DFT results

Crystal  Theory  Length of the reacting Ru–H bond in the first reactant [Å]  Mayer's bond order for the reacting ruthenium-hydrogen bond in the first-listed reactant  Hirshfeld stockholder charge of the first reactant's ruthenium atom [e]
gas-phase abstraction pathway from RuH2(PF3)4 + H to RuH(PF3)4 + H2  ωB97X-D3(BJ)  1.63  0.80  -0.03